KNa2RbSe2 (space group P4mm, tetragonal) was studied in r2SCAN, where its enthalpy of formation equals -1.30 eV per atom.